With r2SCAN+rVV10, we obtain for Cs2As2Te5 (#2) an average Cs Bader charge of 0.78 e, an average As Bader charge of 0.05 e and an average Te Bader charge of -0.33 e.

With DFT (r2SCAN), we obtain for Ca2Cu3AuGe4 (P-4m2) an average Ca Bader charge of 1.42 e, an average Cu Bader charge of -0.24 e, an average Au Bader charge of -0.86 e and an average Ge Bader charge of -0.31 e.

Calculations on Sr3Cu4Al4 (I-43m) with DFT (r2SCAN) yield an average Sr Bader charge of 1.33 e, an average Cu Bader charge of -1.79 e and an average Al Bader charge of 0.80 e.

Calculations on KI4Br (#2) with r2SCAN+rVV10 yield an average K Bader charge of 0.84 e, an average I Bader charge of -0.10 e and an average Br Bader charge of -0.43 e.

Calculations on helvine (Be3Mn4Si3O12S) with r2SCAN+U yield an average Be Bader charge of 1.77 e, an average Mn Bader charge of 1.48 e, an average Si Bader charge of 3.32 e, an average O Bader charge of -1.66 e and an average S Bader charge of -1.30 e.

Calculations on Zr2OsSi2 (P4/mbm) with DFT (r2SCAN) yield an average Zr Bader charge of 1.51 e, an average Os Bader charge of -1.59 e and an average Si Bader charge of -0.72 e.

With DFT (r2SCAN), we obtain for Ag2ZnSn (P4/mmm) an average Ag Bader charge of -0.14 e, an average Zn Bader charge of 0.20 e and an average Sn Bader charge of 0.08 e.

Calculations on CuHg2AlSe4 (#82) with r2SCAN+rVV10 yield an average Cu Bader charge of 0.43 e, an average Hg Bader charge of 0.43 e, an average Al Bader charge of 2.20 e and an average Se Bader charge of -0.87 e.

With DFT (r2SCAN), we obtain for YbFe6Ga6 (#71) an average Yb Bader charge of 1.36 e, an average Fe Bader charge of -0.10 e and an average Ga Bader charge of -0.13 e.

Calculations on Ni2MnTi3(PO4)6 (#146) with r2SCAN+U yield an average Ni Bader charge of 1.47 e, an average Mn Bader charge of 1.63 e, an average Ti Bader charge of 2.48 e, an average P Bader charge of 3.90 e and an average O Bader charge of -1.47 e.

Calculations on MgAu14Ga (#123) with DFT (r2SCAN) yield an average Mg Bader charge of 1.65 e, an average Au Bader charge of -0.17 e and an average Ga Bader charge of 0.76 e.

Calculations on K6MoBr12 (#148) with r2SCAN+rVV10 yield an average K Bader charge of 0.85 e, an average Mo Bader charge of 1.84 e and an average Br Bader charge of -0.58 e.